Simulation summary

We ran r2SCAN with HSE06 band edges on Pt on the C site (Pt_C) in 3C-silicon carbide and found that its maximum stable charge state is 2 e and its lower limit of the stable charge states is 0.00 e.